According to r2SCAN+rVV10, BaGeTeO6 [P-6c2] has a magnetic moment per atom of 0.0 μB per atom.

According to r2SCAN, LaYZnAl3 [R3m] has a magnetic moment per atom of 0.0 μB per atom.

At the r2SCAN level, BaAg2GeS4 [P3121] shows a magnetic moment per atom of 0.0 μB per atom.

According to r2SCAN, La6ZnSi2 [Immm] has a magnetic moment per atom of 0.0 μB per atom.

According to r2SCANh, Bi2(SeO3)2(SeO4) [C2/c] has a magnetic moment per atom of 0.0 μB per atom.

At the r2SCAN level, MgAuO2 [Cmmm] shows a magnetic moment per atom of 0.0 μB per atom.

According to r2SCAN, SrCe2N3 [P63/mmc] (remark: the magnetic order is undecided) has a magnetic moment per atom of 0.0 μB per atom.

At the r2SCAN level, La7Ni16 [I-42m] shows a magnetic moment per atom of 0.0 μB per atom.